Calculated properties

With PBEsol, we obtain for the (0001) surface of corundum-type Ti2O3 [R-3c] (6.9 Å film) a surface energy of 1.84 J/m2. Calculations on a two-dimensional (2D) nanosheet of Ga3P3H2 [R3m] (1 layer) with PET-OMat-S+D3(BJ) (machine-learned potential) yield a cleavage energy of 0.35 J/m2. With PBE, we obtain for InGaN2(010) [Pmc21] (17.7 Å film) a surface energy of 1.37 J/m2. Calculations on a neutral Mo vacancy in NbMoSe4 [P-6m2] (24-atom cell) with rev-vdW-DF2 yield a mean outward shift of the defect site's first shell of neighbours of -0.004 Å and a largest shift of a host atom of 0.027 Å. With r2SCAN+rVV10, we obtain for SnGeCSi5 [Cm] a density of states within about 0.4 eV of the Fermi level of 0.124 states/eV per atom. With PBEsol, we obtain for the (11-20) facet of indium nitride (InN) (5.3 Å film) an electron affinity of 4.87 eV. Experiment gives InN (P63mc) an electron affinity of 5.8 eV (approximate). With PBE, we obtain for I substituting for Te (site 2 of 6) in a sheet of BiSb3Te6 (1 in 12) (remark: doubtful) a work function of 4.28 eV. Calculations on In2ScGaAl2N6 [Cm] with PET-OMat-S+D3(BJ) (machine-learned potential) yield a bulk modulus of 156 GPa. With SevenNet-l3i5 (machine-learned potential), we obtain for Cr2AlAs [P21] a bulk modulus of 152 GPa. Calculations on the (11-20) surface of Al2PSb [P3m1] (6.1 Å film) with r²SCAN yield a mean distance to the nearest neighbour of 2.413 Å, a distance between the film's outermost nuclei of 4.880 Å and a shortest distance between two atoms of 2.308 Å. With HSE06@PBE, we obtain for baddeleyite-type hafnium oxide(010) (5.2 Å film) an electron affinity of 1.62 eV. When HfO2 (phase not stated) is measured, the electron affinity is 2.5 eV. With PBEsol, we obtain for CdZn3O4 [Pm] (remark: doubtful: the gap is so narrow that the bands may be inverted) a hole mass (harmonic mean over directions) of 0.201 m_e. Calculations on a neutral Te vacancy (site 2 of 5) in Mo4S3Te5 [Cm] (24-atom cell, from the pure elements) with rVV10 yield a defect formation energy of 2.48 eV. Calculations on WMoN [Imma] with PBEsol yield a density of states within about 0.2 eV of the Fermi level of 0.501 states/eV per atom. With PBEsol+SOC, we obtain for dhcp gold(0001) (16.8 Å film) a density of states within about 0.2 eV of the Fermi level of 0.320 states/eV per atom. Calculations on RuSeTe(100) [Pmn21] (3.9 Å film) with LDA yield a work function of 4.88 eV.